First-principles data

| Compound | Case | Functional | Nearest-neighbor distance from adsorbate Mo to surface Mo [Å] | Minimum bond length from adsorbed-species carbon to surface molybdenum [Å] | Maximum Mo-C bond length within the adsorbate [Å] | Maximum C-C bond length within the adsorbate [Å] | Maximum Mo-H bond length within the adsorbate [Å] | Adsorbate C–H bond length [Å] |
|---|---|---|---|---|---|---|---|---|
| Mo(CH2CHCH2)3 on the (110) surface of molybdenum precovered with 9.1 oxygen atoms per nm² | surface cell area 1.75 nm² | rev-vdW-DF2 | 2.52 | 2.21 | 2.58 | 1.50 | 2.12 | 1.14 |